Task: estimate the HSE06 result for N on the S site in cubic zinc(II) sulfide.
Answer: nearest-neighbour N–S distance, charge state +2 1.68 Å, Δr(N) from the lattice site, q = +2 1.13 Å, nearest-neighbour N–Zn distance, charge state 0 1.99 Å and Δr(N) from the lattice site, q = 0 0.08 Å